Computed values

Crystal; Symmetry; Case; Theory; Remark; Result
ceria (CeO2); -; N incorporated on the O sublattice, growth conditions chosen to minimise the dopant's formation energy, chemical potentials of -1.03 eV (N) and -3.28 eV (O) referenced to the elements; r2SCAN with HSE06 band edges; not checked against measurements; "defect formation energy of the +4 charge state for E_F at the valence band edge -3.73 eV; defect formation energy of the +3 charge state for E_F at the valence band edge -2.27 eV; defect formation energy of the +2 charge state for E_F at the valence band edge -0.99 eV; defect formation energy of the 0 charge state for E_F at the valence band edge 3.13 eV; defect formation energy of the -1 charge state for E_F at the valence band edge 4.58 eV"
polar orthorhombic (Pca21) HfO2 with Ba on 3.12% of the cation sites and Nb on 6.25% of the cation sites; -; stress-free, one quasi-random Hf29Nb2BaO64 cell; r2SCAN+rVV10; not checked against measurements; mean electronic dielectric constant 4.85
otherwise clean Si(001)-(2×1) with rebonded SB step edges; -; "reaction SiH2Cl* → SiH2* + Cl* (decomposition of an adsorbed fragment; the group's Cl moves to a surface Si atom that is three or more bonds from its site, and its Si atom bonds to a surface Si atom that is bonded to its site) at two neighbouring rebonded atoms at a step's foot (Si-SiH2Cl and Si-Cl), A = 4.73 nm² per surface cell"; r2SCAN+rVV10; "a bare dimer is flat rather than buckled in some state; its electronic state is in doubt; the steps were kept buckled, though a level form with spins is lower in some methods"; zero-point energy difference between transition state and initial state -0.05 eV
amorphous MoO3 with 4.1 OH/nm² (model of the native oxide on Mo); -; reaction HfCp(NMe2)3 → Hf(C5H5)(NMe2)2* + NMe2* (HfCp(NMe2)3 = (cyclopentadienyl)tris(dimethylamido)hafnium), surface cell area 1.46 nm², p = 10 Pa; transition-state theory on optB88-vdW//r2SCAN+rVV10; "r2SCAN+rVV10 missed its lab check on sticking probabilities; a lower path may exist; an electron probably moves on adsorption; its electronic state is in doubt; one patch of a glass that a learned potential made; the path was followed in a higher electronic state; with estimated vibrations"; log10 of the forward rate constant from the adsorbed state (s⁻¹) at 250 °C 7.8
scandium-doped TiO2 anatase with interstitial hydrogen (1 Sc in place of Ti and 1 H_int in 16 formula units); -; lowest-energy configuration found, zero stress, space group Pm, axes of the ideal anatase cell with a ≤ b; DFT-LDA; the same calculation in r2SCAN+rVV10 missed its lab check; "wavenumber of the soft transverse optical phonon polarised along a 171 cm^-1; soft-mode frequency along the b axis 250 cm^-1; c-axis soft-mode frequency 331 cm^-1; fractional soft-mode contribution to ε_ion along a 0.11; soft-mode fraction of the ionic dielectric constant along b 0.53; soft-mode fraction of the ionic dielectric constant along c 0.26"
CoSi (cobalt monosilicide); #198; free-standing (100) slab, 0.66 nm thick,, thickness: 12 atomic layers, both terminations: Co/Si, cut 0.87 Å above the next Co/Si layer, top-face adsorbate: H (ordered, 5.2 atoms/nm²), T: 300 K, current: in-plane <100> axis of lower conductance; RPBE on rescaled r2SCAN geometries; not checked against measurements; "width-normalised Sharvin conductance G_Sh/W 2.54 G₀/nm; ballistic conductance per unit area 0.294 ×10¹⁵ S/m²; (G_bal/A)/(G_bal/A)_bulk 3.91; conductivity relative to bulk at the same constant relaxation time 3.20; percentage of ballistic conductance carried by majority-spin electrons 46 %"
Ga adatom on free-standing monolayer GaTe; -; -; hybrid DFT (HSE06); not checked against measurements; binding energy of the free neutral atom to the sheet (positive if bound) 0.83 eV
wurtzite ZnO co-doped with Na (8.33% of cation sites) and In (8.33% of cation sites); -; stress-free, Zn40Na4In4O48 SQS supercell, one configuration, monodomain; r2SCAN+rVV10; not checked against measurements; "e33 piezoelectric coefficient 1.44 C/m²; e31 piezoelectric coefficient -0.66 C/m²; e15 piezoelectric coefficient -0.52 C/m²; e31,f -1.53 C/m²"
α-cristobalite SiO2(101) with 4.9 single silanols per nm²; -; "C atom (in C10H29N4Ta; bonded to N and 3 C) of reacted Ta(NtBu)(NMe2)3 (turned into C10H29N4Ta (with H2 from the slab, on O)), coverage 0.61 per nm²"; r2SCAN on r2SCAN+rVV10 geometries; other products may be lower; "Bader effective charge of carbon in the ground state 0.47 e; net Bader charge of the core-ionized carbon atom, core-hole charge included -0.66 e; Bader electrons gained by the adsorbate upon core-hole creation (overestimates the charge transfer) 0.09"
7-layer WS2 slab with the stacking sequence AbA-BcB-CaC-AbA-BcB-CaC-AbA; -; stacking notation starts at the bottom, capitals mark anions; rev-vdW-DF2; not checked against measurements; "vdW gap d_vdW between layers 1 and 2 from the bottom (atomic plane to atomic plane) 3.051 Å; vdW gap d_vdW between layers 2 and 3 from the bottom (atomic plane to atomic plane) 3.051 Å; vdW gap d_vdW between layers 3 and 4 from the bottom (atomic plane to atomic plane) 3.051 Å; vdW gap d_vdW between layers 4 and 5 from the bottom (atomic plane to atomic plane) 3.051 Å; vdW gap d_vdW between layers 5 and 6 from the bottom (atomic plane to atomic plane) 3.051 Å; vdW gap d_vdW between layers 6 and 7 from the bottom (atomic plane to atomic plane) 3.051 Å"
HF-aided breaking of the Si-Si bond by H2O under aqueous conditions in silicon modeled as the cluster Si(SiH3)F2-SiH3; -; 3 added explicit waters, c(etchant) = 1 mol/L, along the associative path; ωB97M-V/SMD//B3LYP-D4; "this method missed its lab check; the change with temperature is unreliable"; "maximum Gibbs energy rise from the reactants or any minimum to a later transition state at 80 °C 106.3 kJ mol⁻¹; log10 of the per-bond transition state theory rate in s⁻¹ at 80 °C in 1 M etchant -2.9"
hydroxylated w-ZnO(0001) with a bridging OH density of 5.6 nm⁻²; -; band of the O-H stretch of OH bonded to three Zn (2 modes per cell) at the reacting site before the step O-H* + SiMe3(NMe2) → O-SiMe3* + HNMe2, in-plane cell area of 1.1 nm²; DFT (PBEsol); "such values missed their lab check in r2SCAN+rVV10; the slab has an unscreened polarization field"; intensity-weighted mean harmonic frequency 3703 cm^-1